Simulation summary

wurtzite GaN in P63mc, Mn on Ga's site next to Zn on Ga's site, charge 0, spin 3/2, about Cs symmetry, nucleus: Ga with 4 N at 1.93 to 1.97 Å, 3.17 Å from the atom with the most spin, mean of 2 alike by PBEsol on HSE06 geometries (remark: the isotropic part lacks core polarization) => isotropic hf interaction constant a of ⁶⁹Ga 36.6 MHz, b(⁶⁹Ga) (axial hf term, A∥ = a + 2b) 2.45 MHz